an O vacancy with added 2 H near the interface of amorphous HfO2 on amorphous In3GaZn2O8 (0.1 Å into the amorphous HfO2 from interface 1) was studied in r2SCAN meta-GGA (remark: one site in one model; one charge is only metastable; the passivant doesn't stay bonded at the defect; a nearby site is lower; a lower state of another sort isn't counted; the same calculation in HSE06 missed its lab check), where its (+4/+2) charge transition level above the a-In3GaZn2O8 VBM equals 1.38 eV. a-Al2O3/a-In3GaZn2O8 interface with a nearby indium vacancy (2.3 Å into the amorphous In3GaZn2O8 from interface 1) was studied in HISS (remark: one site in one model; the glass itself may hold the carrier; includes a wider rearrangement of the stack; the same calculation in HSE06 missed its lab check), where its (-1/-3) charge transition level above the a-In3GaZn2O8 VBM equals 2.62 eV.